DFT results

formula & case & functional & remark & net Ru GPC at 400 °C [atoms/nm²] \\
\hline
thermal ALD of Ru on Ru(0001) from Ru(CH2CHCH2)2(cod), then N2H4 & doses: 10 Pa for 2 s then 100 Pa for 10 s, with 5 s purges, cod: 1,5-cyclooctadiene & a mean-field microkinetic model on r²SCAN+rVV10//rev-vdW-DF2 (worse than guessing on published processes) & this model missed its lab check; the model has no sink for the precursor's carbon, so any that stays limits growth; self-limited growth & 1.2 \\